{"compound": "rosiaite-type MnSb2O6", "method": "r2SCAN+U", "density [g/cm³]": 5.96, "energy above competing phases [meV/atom]": 27}
{"compound": "Al2BiLaO6", "space_group": "R3, no. 146", "method": "HSE06 hybrid DFT", "formation energy [eV/atom]": -2.75}